Compound; Case; Theory; Remark; Reacting C–H bond distance at the saddle point [angstrom]; Reacting H–Cu bond distance at the saddle point [angstrom]; Reacting C–Cu bond distance at the saddle point [angstrom]
bare Cu(111); "reaction Hf(NMe2)4 → C8H23HfN4* + H* (by C-H scission; Hf(NMe2)4 = tetrakis(dimethylamido)hafnium) at a full inhibitor layer of CF3COOH (bound by CF3COOH → C2O2F3* + ½ H2; 6.1 per nm²), 1.48 nm² cell"; r2SCAN+rVV10; "a surface atom is drawn up, over an unknown barrier; an unconfirmed saddle; the inhibitors move aside, over an unknown barrier"; 1.60; 1.78; 3.37